Within r²SCAN, WSb2O6 (Cmce, orthorhombic) (treated as non-magnetic) is found to have a density of 6.76 g/cm³ and a cohesive energy of 5.13 eV/atom. As measured, WSb2O6 (tungstibite, P21212) has a density of 6.9 g/cm³ (single crystal).
BiAl2P (I-42d, tetragonal) was studied in r²SCAN, where its density equals 4.77 g/cm³, its energy above competing phases equals 59 meV/atom and its cohesive energy equals 3.53 eV/atom.
Within r2SCAN+rVV10, yttrium(III) sulfide (Fddd, orthorhombic) is found to have a density of 3.54 g/cm³, an energy above competing phases of 28 meV/atom and a cohesive energy of 5.98 eV/atom. Experimentally, Y2S3 (P21/m) has a density of 3.82 g/cm³ and a cohesive energy of 5.91 eV per atom (heats of formation).
Within r2SCAN+U, double perovskite barium nickel tungstate is found to have a density of 7.70 g/cm³ and an energy above competing phases of -31 meV/atom.
Within r²SCAN, Al3MgCa2Si3P (Pm, monoclinic) is found to have a density of 2.35 g/cm³, an energy above competing phases of 27 meV/atom, a cohesive energy of 3.93 eV/atom and a states at Fermi level of 0.01 per eV per atom.
Within r²SCAN, ordered AuCd0.75Zn0.25 (P4/mmm, tetragonal) is found to have a density of 13.68 g/cm³, an energy above competing phases of 11 meV/atom, a cohesive energy of 2.50 eV/atom and a states at Fermi level of 0.25 per eV per atom.
GaZnDy (P-6m2, hexagonal) was studied in r²SCAN, where its density equals 8.35 g/cm³, its energy above competing phases equals 13 meV/atom and its states at Fermi level equals 0.12 per eV per atom.
Within r²SCAN, BeCr2SiB2 (Amm2, orthorhombic) is found to have a density of 5.16 g/cm³, an energy above competing phases of -33 meV/atom, a cohesive energy of 4.97 eV/atom and a states at Fermi level of 0.27 per eV per atom.
Within r²SCAN, KTaO2F (P3121) is found to have a density of 6.67 g/cm³, an energy above competing phases of 147 meV/atom, a cohesive energy of 5.90 eV/atom and a states at Fermi level of 0.32 per eV per atom.
Pd6PH2 (P2221) was studied in r²SCAN, where its density equals 10.02 g/cm³, its energy above competing phases equals 26 meV/atom, its cohesive energy equals 3.89 eV/atom and its states at Fermi level equals 0.33 per eV per atom.
NdCsO2 (P6_3/mmc, hexagonal) was studied in r²SCAN, where its density equals 6.34 g/cm³ and its energy above competing phases equals -66 meV/atom. Measurements on NdCsO2 (β-RbScO2 type, P-6m2) find a density of 6.28 g/cm³ (powder).
Fe5MnVTi (P4/mmm, tetragonal) was studied in r²SCAN, where its density equals 7.25 g/cm³, its energy above competing phases equals 88 meV/atom, its cohesive energy equals 4.55 eV/atom and its states at Fermi level equals 0.72 per eV per atom.
LiVRhIn (F-43m) was studied in r²SCAN, where its density equals 7.80 g/cm³ and its cohesive energy equals 3.83 eV/atom.
YTe2 (P4/nmm, tetragonal) was studied in r2SCAN+rVV10, where its density equals 6.59 g/cm³, its cohesive energy equals 4.49 eV/atom and its states at Fermi level equals 0.16 per eV per atom.
Hg2MgRbCsTe4 (Ima2, orthorhombic) was studied in r2SCAN+rVV10, where its density equals 5.74 g/cm³, its energy above competing phases equals 14 meV/atom and its cohesive energy equals 2.46 eV/atom.
Within r²SCAN, BeGeAs2 (Pmc2_1, orthorhombic) is found to have a density of 4.86 g/cm³, an energy above competing phases of 15 meV/atom and a cohesive energy of 3.58 eV/atom.